{"formula": "Mn2Fe4Co", "sg": "No. 160", "xc": "PET-OMat-S (machine-learned potential)", "Voigt–Reuss–Hill shear modulus [GPa]": 76.38, "VRH-averaged elastic modulus E [GPa]": 162.7, "elastic modulus C11 [GPa]": 205.4, "elastic modulus C12 [GPa]": 14.61, "elastic modulus C13 [GPa]": -31.52, "elastic modulus C33 [GPa]": 247.3}
{"formula": "M'-LuTaO4", "sg": "P2/c", "xc": "DFT (PBEsol)", "Voigt–Reuss–Hill shear modulus [GPa]": 70.92, "VRH-averaged elastic modulus E [GPa]": 183.4, "Poisson's ratio ν_H in the Hill approximation": 0.293, "polycrystalline longitudinal sound velocity [km/s]": 4.960, "polycrystalline transverse sound velocity [km/s]": 2.683, "Debye temperature derived from elastic moduli [K]": 391.6}
{"formula": "PdAu4", "sg": "No. 87", "xc": "EAM (force field)", "Voigt–Reuss–Hill shear modulus [GPa]": 31.71, "VRH-averaged elastic modulus E [GPa]": 89.61, "elastic modulus C11 [GPa]": 205.5, "elastic modulus C12 [GPa]": 148.4, "elastic modulus C13 [GPa]": 160.4, "elastic modulus C33 [GPa]": 195.5}
{"formula": "CsRbNb2N4", "sg": "No. 216", "xc": "PET-OMAD-S (machine-learned potential)", "Voigt–Reuss–Hill shear modulus [GPa]": 24.13, "VRH-averaged elastic modulus E [GPa]": 66.92, "elastic modulus C11 [GPa]": 117.0, "elastic modulus C12 [GPa]": 88.97, "elastic modulus C44 [GPa]": 34.74, "highest zone-center phonon frequency of the computed cell [cm-1]": 1069}
{"formula": "Pd2CoCuIn8", "sg": "No. 139", "xc": "HSE06 hybrid DFT", "remark": "doubtful", "Voigt–Reuss–Hill shear modulus [GPa]": 30.95, "VRH-averaged elastic modulus E [GPa]": 82.60, "formation energy referenced to the P4/mmm phases of PdCoIn4 and PdCuIn4 [meV/atom]": -11.54, "Poisson's ratio ν_H in the Hill approximation": 0.334, "polycrystalline longitudinal sound velocity [km/s]": 3.881, "polycrystalline transverse sound velocity [km/s]": 1.936}
{"formula": "CaCoGa4", "sg": "No. 51", "xc": "SevenNet-l3i5 (machine-learned potential)", "Voigt–Reuss–Hill shear modulus [GPa]": 21.95, "VRH-averaged elastic modulus E [GPa]": 59.66, "Poisson's ratio ν_H in the Hill approximation": 0.359, "polycrystalline longitudinal sound velocity [km/s]": 4.095, "polycrystalline transverse sound velocity [km/s]": 1.923, "Debye temperature derived from elastic moduli [K]": 247.7}
{"formula": "Ru4Co4NiRh3", "sg": "Fmm2", "xc": "MACE-MPA-0 (machine-learned potential)", "Voigt–Reuss–Hill shear modulus [GPa]": 126.9, "VRH-averaged elastic modulus E [GPa]": 326.0, "highest zone-center phonon frequency of the computed cell [cm-1]": 223.5, "formation energy referenced to the Pmm2 phases of RuCoNi and RuCoRh [meV/atom]": 3.669, "Poisson's ratio ν_H in the Hill approximation": 0.284, "polycrystalline longitudinal sound velocity [km/s]": 6.257}
{"formula": "Y6Al2O", "sg": "No. 225", "xc": "SevenNet-0 (machine-learned potential)", "Voigt–Reuss–Hill shear modulus [GPa]": 12.67, "VRH-averaged elastic modulus E [GPa]": 35.19, "elastic modulus C11 [GPa]": 69.10, "elastic modulus C12 [GPa]": 44.86, "elastic modulus C44 [GPa]": 13.04, "Poisson's ratio ν_H in the Hill approximation": 0.389}
{"formula": "PtPd2Ni4", "sg": "No. 160", "xc": "MACE-MPA-0 (machine-learned potential)", "Voigt–Reuss–Hill shear modulus [GPa]": 81.21, "VRH-averaged elastic modulus E [GPa]": 214.1, "elastic modulus C11 [GPa]": 320.7, "elastic modulus C12 [GPa]": 144.3, "elastic modulus C13 [GPa]": 125.2, "elastic modulus C33 [GPa]": 335.0}
{"formula": "Sc2TaNbO8", "sg": "No. 3", "xc": "DFT (PBEsol)", "Voigt–Reuss–Hill shear modulus [GPa]": 70.09, "VRH-averaged elastic modulus E [GPa]": 186.0, "Poisson's ratio ν_H in the Hill approximation": 0.327, "polycrystalline longitudinal sound velocity [km/s]": 6.807, "polycrystalline transverse sound velocity [km/s]": 3.452, "Debye temperature derived from elastic moduli [K]": 509.3}
{"formula": "ZrHf2SeS5", "sg": "No. 8", "xc": "SevenNet-0+D3(BJ) (machine-learned potential)", "Voigt–Reuss–Hill shear modulus [GPa]": 24.06, "VRH-averaged elastic modulus E [GPa]": 60.81, "highest zone-center phonon frequency of the computed cell [cm-1]": 328.1, "formation energy referenced to the P-31m phases of ZrHf2Se6 and ZrHf2S6 [meV/atom]": -1.358, "Poisson's ratio ν_H in the Hill approximation": 0.264}
{"formula": "Si11Ge", "sg": "No. 5", "xc": "r2SCAN meta-GGA", "Voigt–Reuss–Hill shear modulus [GPa]": 68.36, "VRH-averaged elastic modulus E [GPa]": 161.0, "Poisson's ratio ν_H in the Hill approximation": 0.177, "Vickers hardness (empirical model) [GPa]": 10.32, "polycrystalline longitudinal sound velocity [km/s]": 7.819, "polycrystalline transverse sound velocity [km/s]": 4.896}